Computed values

DFT-PBE predicts that Ge4PbSi2Sn [#82] (remark: doubtful: it includes the strain energy of another functional's geometry) has a ΔE_mix vs. I-42m SnSi3Ge4 and I-42m SnPb3Ge4 of 10.28 meV per atom.